When the (100) PtHfSi2 surface (Pmn21) (8.2 Å thin film) is calculated with DFT-PBE, the γ_surf is 1.09 J/m².
We ran DFT-PBE on Se substituting for P in Li2GaPTe (P4/mmm) (1 in 5) (remark: doubtful) and found that its substitutional energy is -0.97 eV.
We ran DFT (LDA) on the (110) surface of zinc-blende InSb (F-43m) (9.2 Å film) and found that its E_vac − E_CBM is 3.92 eV. In experiments on it, the electron affinity is 4.59 eV (single crystal, (110) face, photoelectric threshold minus gap).
We ran PBE+D3(BJ) on a freestanding sheet of ordered GaSe0.5S0.5 (P-3m1) (layer count 3) and found that its mean nearest-neighbor separation is 2.409 Å, its thickness between the outermost atoms is 20.41 Å and its average spacing between adjacent layers is 7.844 Å.
We ran DFT-PBE on the (11-20) hafnium mononitride surface (P63mc) (6.9 Å thin film) and found that its E_vac − EF is 3.71 eV. Experiment gives HfN (Fm-3m) a work function of 3.7 eV.
We ran PET-OMat-S (machine-learned potential) on CuNiCoIr (Pmm2) and found that its volume is 12.0 Å³ per atom.
When TiSSe (R3m) is calculated with DFT (LDA), the average band velocity magnitude at EF is 1.959 10⁵ m/s.
We ran DFT-PBE on ordered Sc0.375In0.375Al0.125Ga0.125N (Cm) and found that its volume is 11.6 Å³ per atom.